Crystal	Space group	System	Method	Remark	Result
Sc3In2Al3N8	R3m	-	SevenNet-0 (machine-learned potential)	-	formation energy from the elements -1.03 eV atom⁻¹
In2TeS4	I4/m	(100) surface, 7.3 Å film	HISS+SOC	-	calculated energy gap 3.09 eV
iron(III) arsenate (FeAsO4)	P-1	Mn substituting for Fe, 1 in 10	HSE	-	cell length a 5.420 Å; b 5.499 Å; length of lattice vector c 6.502 Å; average nearest-neighbor distance at the 5-coordinate dopant site 1.938 Å; relative change in volume per atom -0.559 %
Pt5Cu intermetallic	P4/mmm	neutral C interstitial, 24-atom cell	r²SCAN	-	density of states N(E) averaged over approximately E_F ± 0.4 eV 1.097 states/eV per atom
Zr2Co2Sn intermetallic	P4/mbm	(100) surface, 7.1 Å film	LDA	doubtful: it includes the strain energy of another functional's geometry	surface energy per unit area 2.05 J/m2
Au2Al intermetallic	Cmc2_1	neutral vacancy on the Au sublattice (10-fold site), 36-atom cell	r²SCAN	-	density of states N(E) averaged over approximately E_F ± 0.4 eV 0.288 states/eV per atom
B5N4P	I-4m2	-	PET-OMAD-S (machine-learned potential)	-	G_H 284.2 GPa; Hill-averaged Young's modulus 648.8 GPa; single-crystal elastic constant C11 626.8 GPa; single-crystal elastic constant C12 61.25 GPa; single-crystal elastic constant C13 181.3 GPa; single-crystal elastic constant C33 626.0 GPa
Re2SSe3	P-1	P substituting for Se (site 2 of 3), 1 in 18	MS-B86bl	doubtful: it includes the strain energy of another functional's geometry	ΔE_sub 0.97 eV